{"compound": "SmTi₂AlN", "space_group": "No. 123", "method": "PET-OMat-S (machine-learned potential)", "remark": "without LO-TO splitting", "ω_max(Γ) [cm^-1]": 544}
{"compound": "Mg3Hg2Te5", "space_group": "I-4m2", "method": "DFT-HSE06", "average electron effective mass [m₀]": 0.13}
{"compound": "Ta₈SeS₃", "space_group": "No. 107", "system": "at a pressure of 12 GPa", "method": "DFT (LDA)", "average volume per atom [Å^3/atom]": 15}
{"compound": "K₃AuSn₄", "space_group": "No. 59", "system": "at a pressure of 3 GPa", "method": "vdW-DF2", "theoretical minimum direct energy gap [eV]": 0.443}
{"compound": "Sc₅C", "space_group": "No. 166", "method": "DFT-PBEsol", "mean density of states in a window of roughly ±0.2 eV centred on E_F [states/eV per atom]": 1.377}
{"compound": "Y₆ScInN₈", "space_group": "No. 10", "method": "revTPSS", "theoretical minimum direct energy gap [eV]": 0.469}
{"compound": "LiZrPt2", "space_group": "P4/mmm", "system": "on the lattice of LiNbPt2", "method": "DFT-PBEsol", "elastic stiffness constant C44 [GPa]": 93.20, "Hill-averaged Poisson ratio": 0.327, "isotropic aggregate V_P [km s⁻¹]": 4.410, "transverse acoustic velocity v_T in polycrystalline form [km s⁻¹]": 2.237, "Θ_D (elastic) [K]": 308.6}
{"compound": "BaSrCo₄O₈", "space_group": "No. 162", "method": "DFT-PBEsol", "remark": "not the ground state", "net spin moment [μB/atom]": 0.4}
{"compound": "Ti4FeCu3", "space_group": "P4/mmm", "method": "EAM (force field)", "average volume per atom [Å^3/atom]": 15}
{"compound": "Al₄SbSe₃", "space_group": "No. 139", "method": "MACE-MPA-0 (machine-learned potential)", "average volume per atom [Å^3/atom]": 21}
{"compound": "Ta₂WMoCo₈", "space_group": "No. 156", "method": "DFT-r2SCAN", "average volume per atom [Å^3/atom]": 13}
{"compound": "HfVCoSi₂", "space_group": "No. 119", "system": "lattice parameters set to HfZrCoSi₂ values", "method": "DFT-PBEsol", "net spin moment [μB/atom]": 0.5}